DFT results

## Sn$_{2}$Ag$_{2}$Ba (No. 139), (100) face, 4.8 Å film
MS-B86bl results
N(E) within ~0.2 eV of E$_{F}$: 0.807 states/eV per atom

## Al$_{3}$InAs$_{2}$P$_{2}$ (No. 25)
DFT-r2SCAN results
P–neighbour distance averaged over the 4 closest atoms: 2.434 Å

## Mo$_{3}$TaCN (No. 44), (100) face, 6.4 Å film
DFT-r2SCAN results
calculated bandgap: 0.00 eV

## GaBiSe$_{3}$ (No. 11)
DFT-r2SCAN results
calculated bandgap: 0.73 eV

## Ni$_{2}$Pt$_{2}$CoSi$_{4}$ (No. 156), (11$\bar{2}$0) face, 7.8 Å film
vdW-DF2 results
workfunction: 4.97 eV

## Ga$_{2}$ZnV, (100) surface slab, about 9 Å thick, with Ti for the outermost V
DFT-PBEsol results
workfunction: 4.44 eV

## HfSeH2 (R3m), Sb substituting for Se, 1 in 16
DFT-r2SCAN results
a-axis length: 3.475 Å
lattice constant c: 13.85 Å
average nearest-neighbor distance at the 14-coordinate dopant site: 2.927 Å
per-atom volume change ΔV/V$_{0}$: 0.857 %

## TiW2Mo4Al (R-3m), neutral W-on-Ti antisite, 32-atom cell, from the pure elements
vdW-DF-C09 results
remark: doubtful: it includes the strain energy of another functional's geometry
formation enthalpy: 0.29 eV

## pyrite-type GeN$_{2}$, (110) face, 6.6 Å film
WC results
workfunction: 4.94 eV

## zinc oxide (No. 223), neutral native oxygen interstitial (O$_{\mathrm{i}}$), 24-atom cell, Zn-rich
vdW-DF3-opt2 results
remark: doubtful: it includes the strain energy of another functional's geometry
formation enthalpy: 4.11 eV

## RuNb$_{2}$B$_{2}$ (No. 128)
r2SCAN+SOC results
N(E) within ~0.4 eV of E$_{F}$: 0.527 states/eV per atom

## InB$_{5}$N$_{4}$As$_{2}$ (No. 8), neutral vacant boron site (Vac$_{\mathrm{B}}$) (site 1 of 5), 36-atom cell, from the pure elements
SG4 results
remark: doubtful: it includes the strain energy of another functional's geometry
formation enthalpy: 0.65 eV